Computed values

Ta₃W in P4/mmm, tetragonal | PBEsol (remark: doubtful) | ΔE_mix vs. Im3̄m W and Im3̄m Ta: -42.60 meV/atom
Ta₅W₃ in Im3̄m, cubic | PET-MAD-S 1.6 (machine-learned potential) | ΔE_mix vs. Im3̄m W and Im3̄m Ta: -55.23 meV/atom | Poisson's ratio from the Hill-averaged bulk and shear moduli: 0.369 | v_L (polycrystal): 3.667 km s⁻¹ | transverse acoustic velocity v_T in polycrystalline form: 1.669 km s⁻¹ | Debye temperature from elastic wave velocities: 217.4 K